DFT results

clean Cu(111) surface, tricarbonyl(trimethylenemethane)ruthenium adsorbed on a full inhibitor layer of (dimethylamino)dimethyl(octyl)silane (bound by SiMe2(nOct)(NMe2) → SiC12H28N* + ½ H2; 1.3 per nm²), less one molecule per cell,, 1.48 nm² supercell, gas pressure 10 Pa; transition-state theory on optB88-vdW//r2SCAN+rVV10 (remark: not checked against measurements; with estimated vibrations); lg θ<sub>eq</sub> for molecular adsorption at 250 °C, with no reactions considered: -7.0
clean TiN(100), bis(acetylacetonato)dicarbonylruthenium adsorbed on a full inhibitor layer of bis(dimethylamino)dimethylsilane (bound by SiMe2(NMe2)2 → SiC4H12N* + C2H6N*; 1.1 per nm²), 1.78 nm² supercell, gas pressure 10 Pa; transition-state theory on r2SCAN+rVV10 (remark: not checked against measurements; with estimated vibrations); lg θ<sub>eq</sub> for molecular adsorption at 250 °C, with no reactions considered: -6.7
a-HfO<sub>2</sub> with an OH site density of 6.7 sites/nm², (cyclopentadienyl)indium adsorbed on a full inhibitor layer of (dimethylamino)trimethylsilane (bound by SiMe3(NMe2) + H* → SiC3H9* + C2H7N; 2.5 per nm²), less one molecule per cell,, 1.19 nm² supercell, gas pressure 10 Pa; transition-state theory on HSE06-D3(BJ)//r2SCAN+rVV10 (remark: not checked against measurements; one patch of a glass that a learned potential made; with estimated vibrations); lg θ<sub>eq</sub> for molecular adsorption at 250 °C, with no reactions considered: -4.1
a-SiO<sub>2</sub> with an OH site density of 4.1 sites/nm², (cyclopentadienyl)tris(dimethylamido)hafnium adsorbed on a full inhibitor layer of (dimethylamino)dimethyl(octyl)silane (bound by SiMe2(nOct)(NMe2) + H* → SiC10H23* + C2H7N; 2.8 per nm²), 1.45 nm² supercell, gas pressure 10 Pa; transition-state theory on r2SCAN+rVV10 (remark: not checked against measurements; one patch of a glass that a learned potential made; the slab has a lower form; with estimated vibrations); lg θ<sub>eq</sub> for molecular adsorption at 250 °C, with no reactions considered: -5.8
clean W(110) surface, WF6 adsorbed on a full inhibitor layer of acetylacetone (enol) (bound by Hacac → C5H7O2* + ½ H2; 2.7 per nm²), less one molecule per cell,, 1.48 nm² supercell, gas pressure 10 Pa; transition-state theory on optB88-vdW//r2SCAN+rVV10 (remark: not checked against measurements; with estimated vibrations); lg θ<sub>eq</sub> for molecular adsorption at 400 °C, with no reactions considered: 0.0
clean Ru(0001) surface, tris(dimethylamino)silane adsorbed on a full inhibitor layer of butanethiol (bound by BuSH → C4H9S* + ½ H2; 5.7 per nm²), 1.57 nm² supercell, gas pressure 10 Pa; transition-state theory on rev-vdW-DF2//r2SCAN+rVV10 (remark: not checked against measurements; with estimated vibrations); lg θ<sub>eq</sub> for molecular adsorption at 250 °C, with no reactions considered: -10.8